Simulation summary

| formula | symmetry | case | theory | remark | result | measured |
|---|---|---|---|---|---|---|
| Ta2GeC | R3m | - | AM05 | - | calculated bandgap energy 0.00 eV | - |
| Mg2STe | I-42d | - | hybrid DFT (HSE06) | - | calculated Eg^dir 3.350 eV | - |
| HfThI8 | I-4m2 | - | DFT-PBEsol | - | direction-averaged hole mass mh (harmonic mean) 0.545 m_e; Hill-averaged shear modulus GH 17.56 GPa; Young's modulus E in the Hill approximation 44.46 GPa; elastic modulus C11 88.84 GPa; elastic modulus C12 13.74 GPa | - |
| tantalum germanide (TaGe) | I41/amd | - | optB86b-vdW | - | calculated bandgap energy 0.00 eV | - |
| BaAl2S2Se2 | Cccm | - | PET-OMat-S+D3(BJ) (machine-learned potential) | - | atomic volume 26.9 Å³ per atom | - |
| CdSiBr6 | R-3 | - | DFT-PBEsol | - | direction-averaged hole mass mh (harmonic mean) 1.083 m_e; Hill-averaged shear modulus GH 14.16 GPa; Young's modulus E in the Hill approximation 36.20 GPa; elastic modulus C11 40.53 GPa; elastic modulus C12 13.45 GPa | - |
| Na5NCl2 | R-3m | - | DFT-PBEsol | - | elastic modulus C44 15.46 GPa; Voigt-Reuss-Hill Poisson ratio ν_VRH 0.254; polycrystalline longitudinal sound velocity 4.691 km s⁻¹; transverse sound velocity vt of the polycrystalline aggregate 2.694 km s⁻¹; Debye temperature from elastic wave velocities 323.0 K | - |
| PbSTe | P63mc | - | rev-vdW-DF2 | - | lowest Γ-point phonon frequency excluding acoustic modes (imaginary reported as negative) -46.39 cm⁻¹ | - |
| CdHg2Zn3S6 | Pmm2 | - | PBEsol+D3(BJ) | - | electron effective mass m* 0.09 m_e | - |
| Hf3ZrO8 | P1 | - | MACE-MPA-0 (machine-learned potential) | - | B0 201 GPa | - |
| Sr2Al2O5 | C2/m | - | hybrid DFT (HSE06) | - | calculated bandgap energy 5.66 eV | - |
| SnPbSSe | Cm | - | r²SCAN+rVV10+SOC | - | ΔEf -0.52 eV per atom | - |
| Ca2Mg4PdPt3 | Amm2 | - | DFT (r2SCAN) | - | calculated bandgap energy 0.00 eV | - |
| copper zirconium selenide (Cu2ZrSe3) | C2/m | - | hybrid DFT (HSE06) | - | mass density 5.868 g/cm^3; average distance from each atom to its closest neighbor 2.448 Å; cell length a 19.30 Å; b lattice parameter 3.889 Å; c-axis length 6.905 Å; lattice angle β of the conventional cell 96.17 degrees | - |
| W-Ni compound WNi4 | I4/m | under uniaxial strain of -1.2% in the [110] direction | DFT-PBEsol | without LO-TO splitting | maximum zone-center phonon frequency (no LO-TO splitting) 276 cm⁻¹ | - |
| strontium magnesium germanide (SrMg4Ge3) | P4/mmm | - | DFT (LDA) | - | atomic volume 21.6 Å³ per atom | - |
| Ca2In4SO7 | R3m | - | DFT-PBEsol | - | B0 106 GPa | - |
| potassium lanthanum niobium oxide (KLa2NbO6) | C2/m | +1.5% biaxial strain parallel to (010) | hybrid DFT (HSE06) | - | calculated Eg^dir 5.271 eV; energy relative to the unstrained structure 4.108 meV atom⁻¹; mean in-plane normal stress in the tension-positive convention 2.685 GPa | - |
| Ga2Al4AsSb5 | P3m1 | - | DFT (r2SCAN) | - | direction-averaged hole mass mh (harmonic mean) 0.151 m_e | - |
| Zn6SeO5 | P31m | - | DFT (r2SCAN) | - | atomic volume 13.2 Å³ per atom | - |
| YAP (YAlO3) | - | at 6 GPa | hybrid DFT (HSE06) | - | calculated bandgap energy 7.42 eV | - |
| Hf-Mo-Au compound Hf2MoAu | Fm-3m | - | DFT (r2SCAN) | - | electron-phonon coupling constant λ 0.414; 300 K electron mean free path 5.309 nm | - |
| FrKBrCl | P2/m | - | DFT-PBEsol | - | B0 14 GPa | - |
| radium aluminum indium telluride (RaAlInTe4) | I222 | under uniaxial strain of -2.4% in the [100] direction | DFT-PBEsol | - | atomic volume 36.2 Å³ per atom | - |
| Sc2SeTe2 | R-3m | - | DFT (LDA) | - | density of electronic states g(E) within roughly 0.2 eV on either side of the Fermi level 0.143 states/eV per atom | - |
| Sr-Au compound Sr2Au | Fm-3m | lattice parameters set to Ba2Au values | DFT (r2SCAN) | - | average distance from each atom to its closest neighbor 3.434 Å; average Sr-site bond length (4 nearest neighbors) 3.434 Å | - |
| HfPb2GeO8 | Immm | - | LAK | doubtful: it includes the strain energy of another functional's geometry | ΔEf -1.89 eV per atom | - |
| K | Im-3m | +2% biaxial strain in the (001) plane | DFT (r2SCAN) | - | mass density 0.838 g/cm^3; average distance from each atom to its closest neighbor 4.653 Å; min. K–1NN distance 4.653 Å; longest K–X distance (X = first-shell neighbor) 4.653 Å; (001) out-of-plane strain -2.603 % | unstrained K (Im-3m): density 0.851 g/cm³ (335.25 K, solid at melting point) |
| magnesium tin oxide (MgSnO3) | C2/m | - | r²SCANh | - | calculated Eg^dir 3.834 eV | - |
| ordered Cs1.5Na0.5Mo0.5W0.5O4 | P3m1 | - | AM05 | - | ΔEf -2.30 eV per atom | - |
| Pt-Pd compound Pt2Pd3 | I4/mmm | - | DFT (r2SCAN) | - | cell length a 2.769 Å; c-axis length 19.60 Å; mass density 15.68 g/cm^3; average distance from each atom to its closest neighbor 2.767 Å; min. Pd–1NN distance 2.765 Å; longest Pd–X distance (X = first-shell neighbor) 2.773 Å | - |
| yttrium scandium indium nitride (YScIn2N4) | R3m | under uniaxial strain of -2% in the [0001] direction | hybrid DFT (HSE06) | - | calculated bandgap energy 2.29 eV | - |